Task: estimate the r2SCAN+rVV10 result for Fm-3m Co(111) on Pmc21 InGaN2(010) [wurtzite (10-10)] (remark: this method failed a lab check: work of separation).
Answer: work of interfacial separation 2.51 J/m²

Task: estimate the r2SCAN+rVV10 result for Fd-3m Si(110) covered by Pbcn CaNb2O6(010).
Answer: work of interfacial separation 1.52 J/m², shortest film–substrate distance 1.69 Å and dipole-induced potential shift at the interface -0.734 eV

Q: What does r2SCAN+rVV10 give for Ia-3 Y2O3(110) on F-43m ZnTe(110)?
A: The work of interfacial separation is 0.513 J/m², the shortest film–substrate distance is 1.91 Å and the dipole-induced potential shift at the interface is -1.09 eV.

Q: What does r2SCAN+rVV10 give for R-3 Ba2BiSbO6(01-12) covered by P4/nmm Bi2OS2(001)?
A: The shortest film–substrate distance is 2.36 Å.

Task: estimate the r2SCAN with HSE06 band edges result for Mg3Nb/a-HfO2 (remark: a learned potential made the glass; doubtful).
Answer: barrier height ΦBp 4.58 eV

Task: estimate the r2SCAN+rVV10 with HSE06 band edges result for R-3m KLuS2(0001) on top of F-43m GaAs(111)A, fit 3.
Answer: valence band offset Ev(KLuS2) − Ev(GaAs) 0.621 eV and conduction band offset Ec(KLuS2) − Ec(GaAs) 2.60 eV

Task: estimate the r2SCAN+rVV10 result for P63/mmc Zr(10-11) on P4/mmm TiAlN2(001) [rock salt (100)].
Answer: work of interfacial separation 3.19 J/m², shortest film–substrate distance 2.38 Å and junction contact potential 2.17 eV

Task: estimate the r2SCAN+rVV10 with HSE06 band edges result for Pnnm RuP2(010) on I41/amd YPO4(110).
Answer: valence band offset Ev(RuP2) − Ev(YPO4) 2.78 eV and conduction band offset Ec(RuP2) − Ec(YPO4) -4.05 eV

Q: What does r2SCAN+rVV10 give for P-4m2 AlGaAs2(100) [zincblende (110)] on I4/m Ga2Te5(121)?
A: The work of interfacial separation is 0.578 J/m², the shortest film–substrate distance is 2.38 Å and the dipole-induced potential shift at the interface is -0.349 eV.

Q: What does r2SCAN+rVV10 give for Fm-3m Cs2SnCl6(110) covered by P21/m HfSe3(001)?
A: The work of interfacial separation is 0.184 J/m², the shortest film–substrate distance is 3.48 Å and the dipole-induced potential shift at the interface is -0.0333 eV.

Task: estimate the r²SCAN result for CdBe2Te3 in Cc.
Answer: ΔEf -0.47 eV/atom

Task: estimate the r2SCAN+rVV10 with HSE06 band edges result for P42/mnm MgF2(110) on top of Cmc21 BaMgF4(010).
Answer: valence band offset Ev(MgF2) − Ev(BaMgF4) 0.466 eV and conduction band offset Ec(MgF2) − Ec(BaMgF4) 0.633 eV